Computed values

1. insertion of Al(SH) into the H3Ge–NHSiH3 bond: OrbMol (a learned potential, on PBE0 structures) dissociation energy of the complex back to reactants 43.63 kJ/mol, insertion barrier height 23.77 kJ/mol, reaction energy ΔE -196.34 kJ/mol
2. the insertion of AlH into Cl3Si-OH: CCSD(T) (PySCF, jul-cc-pV(D+d)Z) dissociation energy of the complex back to reactants 18.50 kJ/mol, insertion barrier height 18.53 kJ/mol, reaction energy ΔE -145.87 kJ/mol
3. insertion of SnHCl into the H3Sn–NH2 bond: CCSD(T) (PySCF, jul-cc-pV(D+d)Z) dissociation energy of the complex back to reactants 102.45 kJ/mol, insertion barrier height -2.91 kJ/mol, reaction energy ΔE -88.33 kJ/mol
4. the insertion of Ga(CH3) into H3Si-PH2: CCSD(T) (PySCF, basis: jun-cc-pV(T+d)Z, threshold: 0.0001) dissociation energy of the complex back to reactants 10.67 kJ/mol, reaction energy ΔE -96.17 kJ/mol
5. insertion of AlF into the H3Sn–PH2 bond: ωB97M-V (PySCF, basis: jun-cc-pV(Q+d)Z) dissociation energy of the complex back to reactants 12.19 kJ/mol, insertion barrier height 85.54 kJ/mol, reaction energy ΔE -86.73 kJ/mol
6. insertion of SnHF into the H3Si–PH2 bond: CCSD(T) (Psi4, jul-cc-pV(D+d)Z) dissociation energy of the complex back to reactants 50.42 kJ/mol, insertion barrier height 109.70 kJ/mol
7. the insertion of SiF2 into H3Si-Br: OrbMol (a learned potential, on PBE0 structures) dissociation energy of the complex back to reactants 13.92 kJ/mol, insertion barrier height 63.06 kJ/mol, reaction energy ΔE -121.27 kJ/mol
8. insertion of SiH2 into the H3Si–OH bond: CCSD(T) at the basis limit dissociation energy of the complex back to reactants 58.63 kJ/mol, insertion barrier height -28.52 kJ/mol, reaction energy ΔE -215.49 kJ/mol